Calculated properties

[HSE06 (partly with r2SCAN force constants) + T-matrix and Boltzmann transport] bixbyite In2O3 (space group Ia-3), H on O's site, charge +1, no free-carrier scattering, 1e20 defects/cm³ (remark: the same calculation in r2SCAN missed its lab check on dopants that give free carriers; the defect's scattering is probably a little low; rough, as an atom is too loosely held to be harmonic): phonon thermal conductivity kph at 300 K for a Casimir length of 20 nm = 3.37 W/(m K), phonon thermal conductivity kph at 300 K for a Casimir length of 100 nm = 5.06 W/(m K), phonon thermal conductivity kph at 300 K for a Casimir length of 1000 nm = 7.89 W/(m K)